DFT results

amorphous indium-gallium oxide (1:2 In:Ga), O atom (bonded to 4 Ga; 2.73 Å from the defect) at an O vacancy (charge +2; the missing O was bonded to 1 In and 2 Ga; nearest metals Ga at 1.7 Å, Ga at 2.0 Å, In at 2.5 Å, Ga at 3.0 Å and Ga at 3.0 Å) / r2SCAN meta-GGA (remark: not checked against measurements; a learned potential made the glass; without the cell's charged background, about 0.2 eV higher per unit of positive charge; with the core hole its sign may differ) / O 1s XPS binding energy shift (initial-state approximation) referenced to the mean of all O sites in the defect-free film 0.68 eV / O 1s binding energy shift in the initial-state approximation, relative to the same atom without the defect 0.16 eV